{"formula": "amorphous In-Ga-Zn-O (In:Ga:Zn = 2:3:1)", "case": "In atom (neighbours O at 2.07, 2.08, 2.11, 2.20, 2.27 and 2.35 Å; nearest metal In at 3.03 Å; 3.05 Å from the defect) at interstitial H (charge +1; as a hydroxyl; nearest metals In at 2.7 Å, In at 2.8 Å, In at 2.9 Å, In at 2.9 Å and In at 3.0 Å)", "xc": "r²SCAN", "remark": "not checked against measurements; a learned potential made the glass; without the cell's charged background, about 0.2 eV higher per unit of positive charge; with the core hole its sign may differ", "initial-state In 1s core-level binding energy shift relative to the In average in the defect-free film [eV]": -0.01, "initial-state In 1s core-level binding energy shift relative to the same atom in the defect-free structure [eV]": 0.39}
{"formula": "amorphous In2O3", "case": "In atom (bonded to 6 O; to 5 O without the defect; 3.84 Å from the defect) at an O vacancy (charge +2; the missing O was bonded to 4 In; nearest metals In at 2.2 Å, In at 2.3 Å, In at 2.3 Å, In at 2.7 Å and In at 3.6 Å)", "xc": "r²SCAN", "remark": "not checked against measurements; a learned potential made the glass; includes a lasting rearrangement of the glass; without the cell's charged background, about 0.2 eV higher per unit of positive charge; with the core hole its sign may differ", "initial-state In 1s core-level binding energy shift relative to the In average in the defect-free film [eV]": -0.24, "initial-state In 1s core-level binding energy shift relative to the same atom in the defect-free structure [eV]": 0.01}
{"formula": "amorphous InGaZnO4", "case": "In atom (bonded to 5 O and 1 H; to 5 O without the defect; 1.96 Å from the defect) at interstitial H (charge -1; as H on metal; nearest metals In at 1.8 Å, In at 2.0 Å, Ga at 2.7 Å, Zn at 2.7 Å and Zn at 3.0 Å)", "xc": "r²SCAN", "remark": "not checked against measurements; a learned potential made the glass; usually not the lowest form at this charge; includes a lasting rearrangement of the glass; without the cell's charged background, about 0.2 eV higher per unit of positive charge; with the core hole its sign may differ", "initial-state In 1s core-level binding energy shift relative to the In average in the defect-free film [eV]": -0.09, "initial-state In 1s core-level binding energy shift relative to the same atom in the defect-free structure [eV]": 0.19}
{"formula": "amorphous In-Ga-Zn-O (In:Ga:Zn = 4:1:1)", "case": "In atom (neighbours O at 2.07, 2.07, 2.13, 2.16 and 2.42 Å; nearest metal In at 3.31 Å; 2.84 Å from the defect) at interstitial H (charge +1; as a hydroxyl; nearest metals In at 2.7 Å, In at 2.7 Å, In at 2.8 Å, In at 3.0 Å and In at 3.1 Å)", "xc": "r²SCAN", "remark": "not checked against measurements; a learned potential made the glass; the structure isn't a minimum in HSE06; includes a lasting rearrangement of the glass; without the cell's charged background, about 0.2 eV higher per unit of positive charge; with the core hole its sign may differ", "initial-state In 1s core-level binding energy shift relative to the In average in the defect-free film [eV]": 0.36, "initial-state In 1s core-level binding energy shift relative to the same atom in the defect-free structure [eV]": -0.34}
{"formula": "amorphous In-Zn-O with In:Zn = 1:1", "case": "In atom (bonded to 5 O; 2.12 Å from the defect) at an O vacancy (charge 0; the missing O was bonded to 4 In; nearest metals In at 1.9 Å, In at 2.1 Å, In at 2.2 Å, In at 2.4 Å and Zn at 3.5 Å)", "xc": "r²SCAN", "remark": "not checked against measurements; a learned potential made the glass; it may ionize in a larger cell; with the core hole its sign may differ", "initial-state In 1s core-level binding energy shift relative to the In average in the defect-free film [eV]": 0.32, "initial-state In 1s core-level binding energy shift relative to the same atom in the defect-free structure [eV]": 0.21}
{"formula": "amorphous In-Ga-Zn-O (In:Ga:Zn = 1:1:4)", "case": "In atom (bonded to 6 O; 3.98 Å from the defect) at interstitial H (charge -1; as a hydroxyl; nearest metals Zn at 2.4 Å, Zn at 2.4 Å, Ga at 3.1 Å, In at 3.4 Å and Ga at 3.4 Å)", "xc": "r²SCAN", "remark": "not checked against measurements; a learned potential made the glass; metals trap two of the electrons, and in HSE06 such forms are almost never as stable as charge +1; without the cell's charged background, about 0.2 eV higher per unit of positive charge; with the core hole its sign may differ", "initial-state In 1s core-level binding energy shift relative to the In average in the defect-free film [eV]": -0.09, "initial-state In 1s core-level binding energy shift relative to the same atom in the defect-free structure [eV]": -0.18}
{"formula": "amorphous In-Ga-Zn-O (In:Ga:Zn = 5:1:6)", "case": "In atom (bonded to 6 O; 4.00 Å from the defect) at an O vacancy holding one H (charge +1; as H on metal; the missing O was bonded to 2 In and 2 Zn; nearest metals Zn at 2.0 Å, In at 2.3 Å, Zn at 2.4 Å, In at 2.5 Å and Zn at 2.9 Å)", "xc": "r²SCAN", "remark": "not checked against measurements; a learned potential made the glass; without the cell's charged background, about 0.2 eV higher per unit of positive charge; with the core hole its sign may differ", "initial-state In 1s core-level binding energy shift relative to the In average in the defect-free film [eV]": -0.05, "initial-state In 1s core-level binding energy shift relative to the same atom in the defect-free structure [eV]": 0.17}
{"formula": "amorphous In-Ga-Zn-O (In:Ga:Zn = 3:1:2)", "case": "In atom (bonded to 6 O; 2.45 Å from the defect) at interstitial H (charge -1; as a hydroxyl; nearest metals Zn at 2.2 Å, In at 2.5 Å, In at 2.7 Å, Ga at 3.3 Å and Ga at 3.3 Å)", "xc": "r²SCAN", "remark": "not checked against measurements; a learned potential made the glass; the structure isn't a minimum in HSE06; it may ionize in a larger cell; metals trap two of the electrons, and in HSE06 such forms are almost never as stable as charge +1; includes a lasting rearrangement of the glass; without the cell's charged background, about 0.2 eV higher per unit of positive charge; with the core hole its sign may differ", "initial-state In 1s core-level binding energy shift relative to the In average in the defect-free film [eV]": 0.14, "initial-state In 1s core-level binding energy shift relative to the same atom in the defect-free structure [eV]": 0.43}
{"formula": "amorphous In-Ga-Zn-O (In:Ga:Zn = 4:2:3)", "case": "In atom (bonded to 6 O; 3.67 Å from the defect) at an O vacancy (charge 0; the missing O was bonded to 3 In and 1 Zn; nearest metals In at 1.7 Å, In at 2.1 Å, Zn at 2.4 Å, In at 2.7 Å and Zn at 3.1 Å)", "xc": "r²SCAN", "remark": "not checked against measurements; a learned potential made the glass; it may ionize in a larger cell; with the core hole its sign may differ", "initial-state In 1s core-level binding energy shift relative to the In average in the defect-free film [eV]": 0.07, "initial-state In 1s core-level binding energy shift relative to the same atom in the defect-free structure [eV]": 0.04}
{"formula": "amorphous In-Ga-Zn-O (In:Ga:Zn = 3:1:1)", "case": "In atom (bonded to 5 O; 3.46 Å from the defect) at an O vacancy (charge +2; the missing O was bonded to 2 In and 1 Zn; nearest metals In at 2.6 Å, In at 2.6 Å, Zn at 2.9 Å, Ga at 3.1 Å and In at 3.5 Å)", "xc": "r²SCAN", "remark": "not checked against measurements; a learned potential made the glass; includes a lasting rearrangement of the glass; without the cell's charged background, about 0.2 eV higher per unit of positive charge; with the core hole its sign may differ", "initial-state In 1s core-level binding energy shift relative to the In average in the defect-free film [eV]": 0.12, "initial-state In 1s core-level binding energy shift relative to the same atom in the defect-free structure [eV]": -0.16}
{"formula": "amorphous In-Ga-O with In:Ga = 1:1", "case": "In atom (bonded to 6 O; 3.63 Å from the defect) at an O vacancy (charge 0; the missing O was bonded to 3 In; nearest metals In at 1.8 Å, In at 2.0 Å, In at 2.0 Å, Ga at 3.2 Å and In at 3.6 Å)", "xc": "r²SCAN", "remark": "not checked against measurements; a learned potential made the glass; with the core hole its sign may differ", "initial-state In 1s core-level binding energy shift relative to the In average in the defect-free film [eV]": -0.31, "initial-state In 1s core-level binding energy shift relative to the same atom in the defect-free structure [eV]": 0.05}
{"formula": "amorphous In-Ga-Zn-O (In:Ga:Zn = 5:1:3)", "case": "In atom (bonded to 5 O; to 6 O without the defect; 2.63 Å from the defect) at an O vacancy (charge +2; the missing O was bonded to 3 In; nearest metals In at 2.3 Å, In at 2.6 Å, In at 2.6 Å, Zn at 2.9 Å and In at 2.9 Å)", "xc": "r²SCAN", "remark": "not checked against measurements; a learned potential made the glass; without the cell's charged background, about 0.2 eV higher per unit of positive charge; with the core hole its sign may differ", "initial-state In 1s core-level binding energy shift relative to the In average in the defect-free film [eV]": 0.26, "initial-state In 1s core-level binding energy shift relative to the same atom in the defect-free structure [eV]": 0.30}